Relaxed structures from a DFT study of Zn on Ga's site at the P core of the 30° Shockley partial in GaP (F-43m)

They can include metastable forms and reference structures, such as a clean host or a free molecule. Learned potentials proposed many of the starting structures, and made any amorphous part.

The defect in the dipole's cell (Ga287P288Zn, net moment 1 μB), relaxed in r2SCAN:
576
Lattice="20.6184 -18.908 0.9328 19.5518 18.908 -0.8187 0 0 15.4207" pbc="T T T"
P 12.014 9.04 -0.341
Ga 27.619 9.837 -0.275
P 16.533 5.896 -0.174
Ga 25.435 6.68 -0.19
P 18.739 9.033 -0.157
P 25.41 9.033 -0.199
Ga 14.257 9.821 -0.225
P 14.284 12.191 -0.203
P 21.067 2.742 -0.062
Ga 16.594 3.539 -0.108
Ga 23.28 3.533 -0.084
P 23.221 5.89 -0.141
Ga 18.763 6.675 -0.142
Ga 20.965 9.816 -0.15
P 20.968 12.174 -0.119
Ga 16.527 12.97 -0.131
Ga 23.189 12.962 -0.144
P 16.589 15.333 -0.051
P 23.212 15.314 -0.075
Ga 14.63 0.396 0.047
Ga 18.835 16.133 -0.023
P 12.483 -0.441 0.13
Ga 21.178 0.385 0.051
Ga 25.822 -2.752 0.241
Ga 12.487 -2.805 0.272
P 28.166 -6.676 0.393
Ga 10.315 -6.054 0.444
P 10.345 -3.747 0.449
P 30.425 -3.457 0.401
Ga 30.405 -5.848 0.487
P 8.069 -6.735 0.571
Ga 5.861 -2.77 0.679
Ga 32.694 -2.706 0.82
P 5.925 -0.427 0.835
Ga 3.791 0.401 0.917
P 39.629 -0.405 1.05
Ga 37.427 0.399 1.104
P 32.857 -0.354 1.211
P 4.077 2.759 1.161
Ga 6.359 3.521 1.266
P 6.387 5.897 1.324
Ga 33.164 3.614 1.439
P 33.202 5.959 1.474
Ga 8.638 6.656 1.506
P 9.202 -0.582 1.591
P 10.982 2.69 1.633
P 30.954 2.887 1.613
Ga 28.755 6.737 1.615
P 28.744 9.078 1.631
Ga 10.893 9.854 1.561
Ga 13.2 3.525 1.734
P 13.161 5.89 1.661
P 26.558 5.906 1.728
Ga 15.397 6.676 1.738
P 15.385 9.04 1.715
Ga 24.3 9.82 1.738
P 17.723 2.747 1.844
P 24.402 2.747 1.847
Ga 26.606 3.547 1.79
P 19.884 5.889 1.795
Ga 22.106 6.674 1.787
P 22.08 9.031 1.774
Ga 17.62 9.821 1.767
P 17.636 12.184 1.799
P 24.297 12.173 1.765
Ga 19.868 12.972 1.818
P 28.886 -0.393 1.904
Ga 19.945 3.531 1.855
P 19.919 15.332 1.896
Ga 22.151 16.136 1.88
P 15.651 -0.398 2.033
P 22.32 -0.405 1.981
Ga 11.289 0.351 1.975
Ga 17.86 0.392 1.995
Ga 24.527 0.39 1.952
P 18.01 -16.142 2.114
Ga 20.241 -15.347 2.087
P 20.233 -3.544 2.109
Ga 15.774 -2.756 2.132
Ga 22.455 -2.762 2.115
P 20.299 -12.985 2.163
Ga 15.868 -12.177 2.219
Ga 22.535 -12.203 2.178
P 15.869 -9.823 2.242
P 22.552 -9.838 2.204
Ga 18.091 -9.043 2.202
P 18.067 -6.685 2.186
P 24.777 -6.692 2.224
Ga 20.291 -5.903 2.174
P 13.57 -3.558 2.218
P 26.971 -3.54 2.206
Ga 29.2 -2.718 2.25
Ga 30.939 0.629 2.238
Ga 24.788 -9.058 2.25
Ga 13.61 -5.915 2.26
Ga 27.013 -5.904 2.294
Ga 9.186 -2.852 2.286
P 29.28 -9.867 2.395
Ga 11.419 -9.067 2.369
P 11.403 -6.721 2.394
P 31.533 -6.67 2.446
Ga 6.958 -5.936 2.511
Ga 33.785 -5.915 2.648
P 6.971 -3.593 2.561
Zn 7.222 0.395 2.642
P 33.839 -3.549 2.727
Ga 36.106 -2.778 2.819
P 2.737 -0.406 2.856
Ga 0.543 0.4 2.907
P 36.334 -0.418 3.017
Ga 34.148 0.369 3.105
P 7.511 2.699 3.171
P 34.251 2.757 3.317
Ga 32.098 6.73 3.421
Ga 9.748 3.451 3.472
P 9.783 5.844 3.462
P 29.86 6.022 3.54
P 12.018 9.047 3.514
Ga 29.883 3.702 3.552
Ga 12.012 6.666 3.562
Ga 14.258 9.827 3.631
Ga 27.632 9.841 3.577
P 14.346 2.742 3.703
P 27.728 2.759 3.705
P 16.526 5.889 3.682
P 23.229 5.892 3.713
Ga 18.757 6.672 3.714
Ga 25.444 6.688 3.661
P 18.739 9.033 3.697
P 25.417 9.042 3.655
Ga 20.967 9.821 3.704
P 14.28 12.196 3.655
P 20.979 12.182 3.734
Ga 16.523 12.971 3.729
Ga 23.205 12.976 3.707
Ga 27.799 0.379 3.846
P 21.075 2.745 3.792
Ga 16.581 3.528 3.75
Ga 23.287 3.534 3.769
P 16.577 15.333 3.815
P 23.258 15.335 3.778
Ga 18.819 16.131 3.836
P 19.007 -0.401 3.916
P 25.608 -0.406 3.915
Ga 14.465 0.391 3.929
Ga 21.213 0.388 3.902
P 21.338 -16.14 4.007
Ga 23.587 -15.354 4.023
Ga 19.114 -2.758 4.028
P 12.226 -0.417 4.03
Ga 16.909 -15.344 4.059
P 16.966 -12.981 4.129
P 23.647 -12.987 4.107
Ga 19.191 -12.195 4.098
P 19.202 -9.832 4.127
Ga 21.431 -9.051 4.128
P 21.412 -6.689 4.11
Ga 16.954 -5.904 4.115
Ga 23.643 -5.911 4.136
P 23.587 -3.55 4.065
P 16.902 -3.547 4.055
Ga 12.432 -2.767 4.133
Ga 25.815 -2.758 4.1
Ga 25.892 -12.206 4.173
P 25.917 -9.835 4.191
Ga 14.761 -9.046 4.181
P 14.739 -6.693 4.171
P 28.171 -6.67 4.246
P 30.44 -3.448 4.244
P 12.548 -9.839 4.263
Ga 28.16 -9.052 4.296
Ga 10.256 -5.888 4.308
Ga 30.411 -5.84 4.336
P 10.213 -3.502 4.311
P 8.06 -6.716 4.423
Ga 5.932 -2.753 4.544
P 6.176 -0.408 4.631
Ga 32.731 -2.738 4.659
Ga 31.01 0.627 4.726
Ga 3.959 0.384 4.758
P 39.583 -0.408 4.924
Ga 37.39 0.401 4.987
P 4.099 2.757 5.004
P 33.06 -0.412 5.051
Ga 6.367 3.537 5.051
P 6.394 5.905 5.175
Ga 33.192 3.619 5.266
P 33.213 5.962 5.327
Ga 8.643 6.659 5.348
P 30.996 2.871 5.425
Ga 10.893 9.857 5.415
P 10.937 2.676 5.5
P 13.149 5.874 5.518
Ga 28.754 6.741 5.49
P 28.743 9.082 5.494
Ga 13.182 3.502 5.598
Ga 26.606 3.549 5.618
P 19.884 5.889 5.647
P 26.557 5.908 5.583
Ga 15.389 6.665 5.594
Ga 22.106 6.673 5.638
P 15.382 9.032 5.569
P 22.077 9.029 5.628
Ga 17.619 9.815 5.622
Ga 24.297 9.813 5.592
P 24.289 12.165 5.624
P 29.075 -0.341 5.745
P 17.727 2.747 5.694
P 24.403 2.748 5.704
Ga 19.947 3.531 5.706
P 17.639 12.178 5.651
Ga 19.871 12.97 5.669
P 19.924 15.331 5.743
Ga 22.154 16.139 5.718
P 15.67 -0.404 5.828
Ga 17.873 0.391 5.814
Ga 24.516 0.39 5.833
Ga 20.234 -15.343 5.942
P 22.313 -0.405 5.855
P 18.002 -16.14 5.972
P 20.297 -12.981 6.018
Ga 22.532 -12.195 6.031
P 18.068 -6.683 6.046
Ga 20.292 -5.903 6.032
P 13.574 -3.565 6.038
P 20.233 -3.544 5.971
Ga 15.777 -2.761 5.97
Ga 22.455 -2.762 5.974
Ga 11.162 0.367 6.035
Ga 15.876 -12.174 6.071
P 15.873 -9.82 6.101
P 22.553 -9.831 6.059
Ga 18.094 -9.041 6.059
Ga 24.791 -9.049 6.106
P 24.786 -6.683 6.079
Ga 13.616 -5.921 6.099
Ga 27.024 -5.891 6.146
P 26.996 -3.521 6.056
Ga 29.231 -2.683 6.091
P 29.282 -9.865 6.248
Ga 11.419 -9.07 6.189
P 11.406 -6.725 6.183
P 31.531 -6.667 6.302
Ga 6.952 -5.965 6.376
Ga 9.154 -2.881 6.366
Ga 33.783 -5.916 6.511
P 6.948 -3.625 6.452
P 33.831 -3.549 6.6
Ga 36.094 -2.769 6.685
P 2.754 -0.399 6.652
Ga 0.559 0.403 6.724
Ga 7.049 0.392 6.673
P 36.28 -0.403 6.913
Ga 34.085 0.433 7.002
P 7.455 2.728 7.018
P 9.142 -0.591 7.058
P 34.245 2.792 7.179
Ga 9.745 3.452 7.345
P 9.763 5.841 7.318
Ga 32.095 6.737 7.27
Ga 29.892 3.601 7.372
P 29.88 5.955 7.388
Ga 12.005 6.659 7.417
P 12.014 9.041 7.367
Ga 27.621 9.833 7.434
P 16.532 5.896 7.536
Ga 25.436 6.679 7.515
P 25.41 9.032 7.51
Ga 14.258 9.818 7.485
P 14.286 12.186 7.508
Ga 27.901 0.431 7.64
P 14.37 2.741 7.555
P 21.069 2.743 7.647
P 27.715 2.778 7.554
Ga 16.593 3.538 7.601
Ga 23.282 3.533 7.622
P 23.221 5.89 7.568
Ga 18.762 6.675 7.568
P 18.739 9.034 7.553
Ga 20.966 9.817 7.559
P 20.969 12.176 7.591
Ga 16.529 12.967 7.581
Ga 23.191 12.963 7.564
P 23.212 15.32 7.635
P 16.591 15.33 7.662
Ga 18.836 16.132 7.689
P 12.465 -0.442 7.842
P 18.967 -0.399 7.775
P 25.689 -0.393 7.753
Ga 14.62 0.395 7.76
Ga 21.18 0.385 7.761
P 21.344 -16.138 7.854
Ga 16.917 -15.338 7.919
Ga 23.591 -15.348 7.861
P 16.886 -3.542 7.912
P 23.602 -3.542 7.919
Ga 19.101 -2.756 7.884
Ga 25.832 -2.751 7.947
P 16.968 -12.977 7.986
P 23.647 -12.984 7.956
Ga 19.194 -12.192 7.955
Ga 25.892 -12.208 8.024
P 19.207 -9.831 7.982
P 25.916 -9.837 8.047
Ga 14.752 -9.043 8.036
Ga 21.436 -9.048 7.984
P 14.725 -6.688 8.028
P 21.42 -6.686 7.965
Ga 16.944 -5.901 7.971
Ga 23.651 -5.904 7.99
Ga 12.49 -2.807 7.982
P 12.529 -9.819 8.117
P 28.168 -6.673 8.103
P 30.423 -3.453 8.104
Ga 28.16 -9.056 8.15
Ga 10.315 -6.054 8.155
Ga 30.407 -5.848 8.194
P 10.344 -3.742 8.157
P 8.07 -6.738 8.278
Ga 5.867 -2.788 8.396
Ga 32.694 -2.735 8.521
P 5.905 -0.414 8.547
Ga 3.756 0.418 8.639
P 39.637 -0.407 8.77
Ga 37.441 0.4 8.823
P 32.908 -0.375 8.902
P 4.06 2.769 8.868
Ga 6.334 3.534 8.934
P 6.384 5.9 9.036
Ga 33.196 3.625 9.137
P 33.208 5.966 9.18
Ga 8.639 6.652 9.213
P 9.209 -0.603 9.322
P 10.983 2.694 9.336
P 30.973 2.915 9.332
Ga 28.757 6.734 9.32
P 28.745 9.075 9.341
Ga 10.892 9.848 9.271
Ga 13.208 3.525 9.444
P 13.16 5.889 9.37
P 26.558 5.908 9.436
Ga 15.397 6.674 9.449
P 15.384 9.038 9.427
Ga 24.299 9.816 9.447
Ga 26.602 3.551 9.487
P 19.883 5.889 9.504
Ga 22.105 6.674 9.495
P 22.079 9.031 9.484
Ga 17.62 9.819 9.479
P 17.636 12.181 9.511
P 24.295 12.17 9.474
Ga 19.869 12.969 9.53
P 17.722 2.747 9.552
P 24.402 2.748 9.554
Ga 19.944 3.531 9.563
P 19.918 15.33 9.609
Ga 22.149 16.13 9.593
P 15.65 -0.4 9.74
P 22.327 -0.403 9.689
P 28.921 -0.393 9.658
Ga 11.301 0.369 9.7
Ga 17.859 0.392 9.702
Ga 24.536 0.391 9.657
Ga 30.978 0.639 9.744
P 18.016 -16.14 9.825
Ga 20.245 -15.344 9.796
P 20.236 -3.543 9.819
Ga 15.777 -2.758 9.841
Ga 22.458 -2.761 9.824
P 20.3 -12.982 9.874
Ga 15.876 -12.174 9.926
Ga 22.535 -12.2 9.887
P 22.553 -9.835 9.916
Ga 18.094 -9.041 9.911
P 18.07 -6.684 9.896
P 24.78 -6.688 9.936
Ga 20.293 -5.902 9.883
P 13.573 -3.561 9.927
P 26.98 -3.535 9.918
P 15.872 -9.821 9.951
Ga 24.789 -9.054 9.962
Ga 13.613 -5.919 9.969
Ga 27.018 -5.903 10.005
Ga 9.19 -2.89 10.011
Ga 29.219 -2.737 9.971
P 29.278 -9.87 10.106
Ga 11.42 -9.07 10.076
P 11.406 -6.725 10.102
P 31.532 -6.675 10.156
Ga 6.959 -5.959 10.22
P 6.974 -3.611 10.27
Ga 7.209 0.385 10.349
Ga 33.785 -5.924 10.358
P 33.838 -3.557 10.436
Ga 36.105 -2.783 10.53
P 2.728 -0.409 10.574
Ga 0.535 0.402 10.627
P 36.326 -0.419 10.73
Ga 34.152 0.396 10.805
P 7.498 2.706 10.855
P 34.26 2.771 11.027
Ga 32.102 6.729 11.129
Ga 9.779 3.435 11.194
P 9.773 5.829 11.173
P 29.861 6.022 11.25
P 12.014 9.038 11.225
Ga 29.859 3.704 11.259
Ga 12.01 6.655 11.274
Ga 14.255 9.822 11.343
Ga 27.632 9.837 11.286
P 14.349 2.74 11.414
P 27.711 2.771 11.417
P 16.526 5.888 11.393
P 23.227 5.893 11.421
Ga 18.758 6.672 11.424
Ga 25.441 6.688 11.369
P 18.74 9.033 11.408
P 25.416 9.042 11.364
Ga 20.968 9.82 11.415
P 14.277 12.192 11.367
P 20.98 12.181 11.446
Ga 16.521 12.967 11.44
Ga 23.207 12.972 11.42
P 21.073 2.745 11.499
Ga 16.584 3.527 11.46
Ga 23.283 3.536 11.476
P 16.574 15.33 11.526
P 23.258 15.334 11.489
Ga 18.816 16.129 11.549
P 19.006 -0.402 11.621
P 25.608 -0.406 11.624
Ga 14.472 0.389 11.639
Ga 21.209 0.389 11.605
Ga 27.787 0.404 11.566
P 21.336 -16.139 11.721
Ga 23.58 -15.347 11.737
Ga 19.114 -2.759 11.737
P 12.233 -0.42 11.743
Ga 16.925 -15.339 11.77
P 16.967 -12.977 11.84
P 23.643 -12.984 11.82
Ga 19.193 -12.192 11.81
P 19.202 -9.83 11.838
Ga 21.432 -9.05 11.839
P 21.413 -6.688 11.821
Ga 16.955 -5.905 11.825
Ga 23.644 -5.909 11.848
P 16.902 -3.548 11.765
P 23.589 -3.548 11.776
Ga 12.439 -2.773 11.842
Ga 25.818 -2.761 11.811
Ga 25.888 -12.209 11.888
P 25.915 -9.838 11.903
Ga 14.762 -9.047 11.891
P 14.74 -6.695 11.881
P 12.548 -9.841 11.972
Ga 28.159 -9.058 12.008
P 28.168 -6.676 11.959
Ga 10.262 -5.901 12.019
P 10.223 -3.515 12.028
P 30.434 -3.467 11.964
P 8.063 -6.722 12.133
Ga 30.41 -5.86 12.051
Ga 5.94 -2.79 12.248
P 6.188 -0.426 12.346
Ga 32.717 -2.76 12.362
Ga 3.943 0.388 12.465
P 39.568 -0.409 12.637
Ga 30.965 0.637 12.639
P 33.017 -0.411 12.719
Ga 37.375 0.402 12.702
P 4.094 2.754 12.717
Ga 6.357 3.518 12.791
P 6.395 5.89 12.881
Ga 33.201 3.622 12.978
P 33.208 5.964 13.039
P 30.984 2.9 13.137
Ga 8.644 6.651 13.066
Ga 10.893 9.85 13.128
P 10.944 2.668 13.219
P 13.149 5.872 13.231
Ga 28.75 6.744 13.202
P 28.742 9.083 13.204
Ga 13.189 3.501 13.31
Ga 26.59 3.557 13.338
P 26.552 5.913 13.293
Ga 15.389 6.665 13.305
Ga 22.106 6.672 13.349
P 15.381 9.031 13.28
P 22.078 9.028 13.339
Ga 17.619 9.815 13.333
Ga 24.297 9.812 13.303
P 24.29 12.163 13.336
P 17.728 2.747 13.404
P 24.392 2.748 13.412
Ga 19.948 3.531 13.416
P 19.885 5.889 13.358
P 17.638 12.177 13.362
Ga 19.87 12.968 13.381
Ga 22.154 16.136 13.434
P 15.677 -0.405 13.536
P 29.02 -0.364 13.471
Ga 17.877 0.391 13.522
Ga 24.498 0.391 13.538
P 19.923 15.329 13.452
P 22.3 -0.406 13.559
P 18.002 -16.139 13.687
Ga 20.235 -15.343 13.659
P 20.295 -12.981 13.731
Ga 22.53 -12.196 13.747
Ga 20.29 -5.904 13.743
P 20.23 -3.545 13.681
Ga 15.778 -2.762 13.68
Ga 22.451 -2.763 13.684
Ga 11.17 0.353 13.748
Ga 15.875 -12.174 13.783
P 15.87 -9.821 13.812
P 22.552 -9.832 13.771
Ga 24.79 -9.052 13.819
Ga 18.093 -9.042 13.771
P 18.066 -6.684 13.757
P 24.784 -6.685 13.79
Ga 13.617 -5.922 13.809
P 13.576 -3.567 13.75
P 26.99 -3.525 13.771
Ga 29.23 -2.714 13.819
Ga 11.42 -9.074 13.9
P 11.409 -6.731 13.895
Ga 27.022 -5.896 13.86
P 29.28 -9.872 13.959
P 31.53 -6.674 14.016
Ga 6.953 -5.968 14.087
Ga 9.161 -2.887 14.077
Ga 33.779 -5.912 14.221
P 6.953 -3.63 14.164
P 33.821 -3.541 14.313
Ga 36.086 -2.769 14.394
P 2.752 -0.403 14.358
Ga 0.557 0.402 14.428
Ga 7.075 0.385 14.413
P 36.24 -0.4 14.613
Ga 34.034 0.436 14.738
P 7.462 2.722 14.741
P 9.166 -0.603 14.756
P 34.232 2.793 14.896
P 9.765 5.839 15.032
Ga 32.091 6.735 14.988
Ga 9.753 3.448 15.068
Ga 29.874 3.607 15.115
P 29.873 5.958 15.096
Ga 12.005 6.659 15.131
P 14.373 2.742 15.268
P 27.699 2.777 15.262
Ga 27.851 0.429 15.375
P 18.966 -0.4 15.486
P 25.652 -0.397 15.454
P 21.346 -16.141 15.567
Ga 23.596 -15.354 15.59
Ga 16.909 -15.34 15.632
P 16.884 -3.542 15.624
P 23.594 -3.545 15.628
Ga 19.1 -2.757 15.594
P 16.963 -12.979 15.698
P 23.648 -12.989 15.667
Ga 19.19 -12.194 15.668
Ga 25.895 -12.217 15.739
P 19.204 -9.833 15.693
Ga 21.433 -9.05 15.696
Ga 14.75 -9.044 15.748
P 14.723 -6.688 15.74
P 21.416 -6.689 15.676
Ga 16.942 -5.901 15.683
Ga 23.646 -5.907 15.702
P 12.527 -9.821 15.83
P 25.917 -9.843 15.755
Ga 28.159 -9.058 15.862
